First-principles data

With DFT (PBEsol), we obtain for the (010) CoNi2Se4 surface [C2/m, #12] (thickness t = 7.2 Å) a D(E) averaged from about 0.2 eV below to about 0.2 eV above EF of 0.649 states/eV per atom. Calculations on a film, in (110) orientation, of V4WRu (thickness ≈ 8 Å, Os substituted for the outermost Ru) with HSE12 yield a D(E) averaged from about 0.2 eV below to about 0.2 eV above EF of 0.517 states/eV per atom.